{"formula": "Au2NbCd", "sg": "P4/mmm", "xc": "r2SCAN", "calculated density [g/cm3]": 13.78, "mean nearest-neighbour distance [Å]": 2.900, "a [Å]": 2.970, "c-axis length [Å]": 8.187, "average of the 12 shortest interatomic distances from the Au site [Å]": 2.945}
{"formula": "La3CdAl3Ge2", "sg": "P-62m", "xc": "r2SCAN", "calculated density [g/cm3]": 5.840, "mean nearest-neighbour distance [Å]": 2.939, "a [Å]": 7.441, "c-axis length [Å]": 4.480, "average of the 9 shortest interatomic distances from the Cd site [Å]": 2.929}
{"formula": "WTaN", "sg": "P4/nmm", "xc": "r2SCAN", "calculated density [g/cm3]": 16.88, "mean nearest-neighbour distance [Å]": 2.195, "a [Å]": 3.080, "c-axis length [Å]": 7.857, "average distance from the W site to its first coordination shell [Å]": 2.190}
{"formula": "A15 IrV3", "case": "uniaxially strained by -1.5% along [001]", "xc": "r2SCAN", "calculated density [g/cm3]": 10.74, "mean nearest-neighbour distance [Å]": 2.432, "shortest Ir–X distance (X in the first shell) [Å]": 2.630, "distance from iridium to the furthest atom in its first coordination sphere [Å]": 2.666, "mean lateral strain ε_lat [%]": 0.348}
{"formula": "MgAg2Te2", "sg": "P-3m1", "xc": "r2SCAN", "calculated density [g/cm3]": 6.523, "mean nearest-neighbour distance [Å]": 2.879, "a [Å]": 4.407, "c-axis length [Å]": 7.495, "average of the 6 shortest interatomic distances from the Mg site [Å]": 3.001}
{"formula": "ZrSe2", "sg": "R-3m", "xc": "r²SCAN+D3(BJ)", "calculated density [g/cm3]": 5.350, "mean nearest-neighbour distance [Å]": 2.689, "a [Å]": 3.787, "c-axis length [Å]": 56.04, "average of the 3 shortest interatomic distances from the Se site [Å]": 2.689, "observed": "ZrSe2 (P-3m1): density 5.47 g/cm³"}
{"formula": "IrAg7", "sg": "Fm-3m", "case": "+3% biaxial strain in the (001) plane", "xc": "r2SCAN", "calculated density [g/cm3]": 11.60, "mean nearest-neighbour distance [Å]": 2.851, "shortest Ir–X distance (X in the first shell) [Å]": 2.851, "distance from iridium to the furthest atom in its first coordination sphere [Å]": 2.957, "strain perpendicular to the (001) plane [%]": -4.511}
{"formula": "BiFeTiNaO6", "sg": "R3", "xc": "r2SCAN", "calculated density [g/cm3]": 6.286, "mean nearest-neighbour distance [Å]": 1.969, "a [Å]": 5.414, "c-axis length [Å]": 13.48, "average distance from Ti to its 6 nearest neighbors [Å]": 1.977}
{"formula": "AuK2As", "sg": "Cmcm", "xc": "r2SCAN", "calculated density [g/cm3]": 4.930, "mean nearest-neighbour distance [Å]": 2.933, "a [Å]": 9.945, "b [Å]": 7.585, "c-axis length [Å]": 6.253, "average of the 15 shortest interatomic distances from the K site [Å]": 3.710}
{"formula": "FeNiSi2", "sg": "P4/mmm", "xc": "r2SCAN", "calculated density [g/cm3]": 6.601, "mean nearest-neighbour distance [Å]": 2.409, "a [Å]": 3.855, "c-axis length [Å]": 2.890, "average of the 8 shortest interatomic distances from the Ni site [Å]": 2.409}
{"formula": "Zn2Pd3Mo", "sg": "P4/mmm", "xc": "r2SCAN", "calculated density [g/cm3]": 10.61, "mean nearest-neighbour distance [Å]": 2.665, "a [Å]": 2.798, "c-axis length [Å]": 10.92, "average of the 12 shortest interatomic distances from the Mo site [Å]": 2.787}
{"formula": "GaCuPdIr", "sg": "F-43m", "case": "-2% biaxial strain parallel to (001)", "xc": "r2SCAN", "calculated density [g/cm3]": 13.45, "mean nearest-neighbour distance [Å]": 2.589, "shortest Cu–X distance (X in the first shell) [Å]": 2.589, "distance from copper to the furthest atom in its first coordination sphere [Å]": 2.589, "strain perpendicular to the (001) plane [%]": 3.144}
{"formula": "ω-Zr", "sg": "P6/mmm", "xc": "r2SCAN", "calculated density [g/cm3]": 6.547, "mean nearest-neighbour distance [Å]": 2.992, "a [Å]": 5.039, "c-axis length [Å]": 3.157, "average distance from the Zr site to its first coordination shell [Å]": 3.218, "observed": "density 6.59 g/cm³ (ω), a = 5.036, c = 3.109 Å (ω, 298 K, metastable, retained after high pressure)"}
{"formula": "Zn3Cd2Te5", "sg": "R3m", "xc": "r2SCAN", "calculated density [g/cm3]": 5.640, "mean nearest-neighbour distance [Å]": 2.696, "a [Å]": 4.435, "c-axis length [Å]": 54.93, "average of the 4 shortest interatomic distances from the Te site [Å]": 2.728}
{"formula": "KAsO3", "sg": "R-3", "xc": "r2SCAN", "calculated density [g/cm3]": 4.092, "mean nearest-neighbour distance [Å]": 1.984, "a [Å]": 4.982, "c-axis length [Å]": 18.35, "average of the 3 shortest interatomic distances from the K site [Å]": 2.524}
{"formula": "Nb2V", "sg": "P-3m1", "xc": "r2SCAN", "calculated density [g/cm3]": 7.945, "mean nearest-neighbour distance [Å]": 2.766, "a [Å]": 4.527, "c-axis length [Å]": 2.788, "average of the 8 shortest interatomic distances from the Nb site [Å]": 2.775}